Computed values

- splitting of chemisorbed N(CH$_{3}$)$_{2}$ into adsorbed CH$_{3}$NCH$_{2}$ and a hydrogen adatom on Si-terminated C54-type TiSi$_{2}$(111): harmonic transition-state theory on rev-vdW-DF2 (remark: this method missed its lab check on barriers) log10 of the forward rate constant in s⁻¹ (200 °C) 1.6, log10 of the forward rate constant in s⁻¹ (300 °C) 3.5, log10 of the forward rate constant in s⁻¹ (400 °C) 4.9, log10 of the backward rate constant in s⁻¹ (300 °C, per site at unit coverages) 4.0
- *Al(CH3CH(CH2)CH3)3 + *TiI4 → *Al(CH3CH(CH2)CH3)3I + *TiI3 step over the Al-terminated γ-TiAl (110) facet: harmonic transition-state theory on RPBE//rev-vdW-DF2 (remark: may include the slab's own magnetism; the program warned about an electronic state; close to its periodic image, so may depend on the cell's size; only an estimate, as no saddle converged) log10 of the backward rate constant in s⁻¹ (300 °C, per site at unit coverages) 0.2
- bare Mo(110) surface, reaction HfCl4 → HfCl3* + Cl* at a full inhibitor layer of butanal (bound by butanal → C4H7O* + ½ H2; 5.9 per nm²), simulation cell cross-section 1.54 nm²: rev-vdW-DF2//r2SCAN+rVV10 (remark: not checked against measurements; a product has no bond to the surface, and might desorb; includes a rearrangement of the surface) reaction energy (from the separated reactants to the adsorbed products) -0.85 eV
- an O vacancy near the interface of amorphous Al2O3 on amorphous InGaZnO4, 6.6 Å into the amorphous InGaZnO4 from interface 2, at a site bonded to 2 Ga + 1 In + 1 Zn: HISS (remark: one site in one model; the glass itself may hold the carrier; includes a wider rearrangement of the stack; not converged with the cell's size; a lower structure may be missing; the same calculation in HSE06 missed its lab check) transition level above valence band of amorphous InGaZnO4 (+2/0) 3.01 eV
- gas-phase electron-impact dissociative ionization CuBr + e⁻ → Br⁺ + Cu + 2e⁻: ωB97M-V//ωB97X-D3(BJ) (remark: not checked against measurements; includes a large, rough spin-orbit shift) thermochemical threshold energy at 0 K 14.97 eV
- gas-phase dissociation GeMeCl → GeCl + CH3: CCSD(T)//ωB97X-D3(BJ) (remark: not checked against measurements) bond dissociation energy at 0 K 2.71 eV
- Langmuir–Hinshelwood step Al(CH$_{3}$)$_{2}$* + WCl$_{5}$* → Al(CH$_{3}$)$_{2}$Cl* + WCl$_{4}$* on W(110): harmonic transition-state theory on RPBE//rev-vdW-DF2 (remark: close to its periodic image, so may depend on the cell's size; only an estimate, as no saddle converged; further bonds break past the saddle) log10 of the forward rate constant in s⁻¹ (200 °C, per site at unit coverages) 8.7, log10 of the forward rate constant in s⁻¹ (300 °C, per site at unit coverages) 9.3, log10 of the forward rate constant in s⁻¹ (400 °C, per site at unit coverages) 9.7, log10 of the backward rate constant in s⁻¹ (300 °C, per site at unit coverages) 5.9
- Ru [P63/mmc], solute Sn on the (0001) surface, unreconstructed, with the B step (close-packed, with a triangular microfacet), on the vicinal (01-19) surface with terraces 10.5 Å wide on average, between A and B steps in turn, one Sn per 8.1 Å of step, relative to Sn in place of a top-layer Ru atom in the terrace's middle: PBEsol (remark: not checked against measurements) site energy (in place of a step-edge Ru atom) -0.37 eV, site energy (in place of a top-layer Ru atom at the step's foot) 1.61 eV, site energy (attached to the step as an adatom, with the extra Ru atom at the bulk's energy) 0.00 eV, site energy (as an adatom on the terrace, with the extra Ru atom at the bulk's energy) 0.76 eV